First-principles data

formula, symmetry, case, method, remark, result
Pd5Se2, C2/c, "(100) surface plane, slab: large", r2SCAN meta-GGA, -, adsorption energy E_ads of H at the r2SCAN level -0.23 eV; r2SCAN Ead(OOH) 6.038 eV; r2SCAN adsorption energy of H relative to that of OOH -6.26 eV
CrGa5Rh6, Cmmm, (010) surface plane, r2SCAN meta-GGA, -, electron work function 5.0 eV
CHf2N4, P-3m1, In_Hf center, "the study of a defect (r2SCAN, against HSE06's band edges)", -, "E_form (mid-gap Fermi level, growth conditions favoring the defect) 1.56 eV"
As4BeGe2Zn, I-42m, -, HSE06 hybrid DFT, -, calculated Eg (direct) 0.77 eV
Al2BiSb, I-42d, -, r2SCAN+rVV10, -, total magnetic moment per atom 0.0 Bohr magnetons per atom
MoRu3, P-6m2, isolated Ga impurity, r2SCAN meta-GGA, -, dissolution energy of gallium -0.69 eV; Ga solution enthalpy at saturation 0.15 eV; V(cell with one Ga solute) − V(pristine cell) -1.3 Å3
chalcopyrite CuGaTe2, I-42d, (110) surface, r2SCAN meta-GGA, -, "r2SCAN E_ads(CH4, molecular) -0.08 eV"
Cl24Rh7Se36W, P1, -, r2SCAN+rVV10, the magnetic order is undecided, largest local moment 1.30 μ_B; μ_0M_s 0.02 T; ferromagnetic stabilization energy relative to the lowest competing magnetic order 0.0 meV per magnetic atom
InNTi2, P63/mmc, -, DFT-LDA, -, average volume per atom 14 Å3/atom
AlC4Ti6, Pmma, "(100) surface plane, slab: large", r2SCAN meta-GGA, -, adsorption energy E_ads of F at the r2SCAN level -3.266 eV
tetragonal molybdenum monoboride, -, (114) surface plane, r2SCAN meta-GGA, -, surface energy γ 3.1 J m-2
Ba2CuIO2, P21/m, (001) surface plane, r2SCAN meta-GGA, -, surface energy γ 0.3 J m-2